First-principles data

Calculations on rock-salt HfN (biaxially strained by -2.4% in the (001) plane) with optB88-vdW yield a lowest optical phonon at the zone centre (negative if imaginary) of 467.0 cm⁻¹. With MACE-MPA-0 (machine-learned potential), we obtain for SnGe [P63mc] a lowest optical phonon at the zone centre (negative if imaginary) of 48.47 cm⁻¹.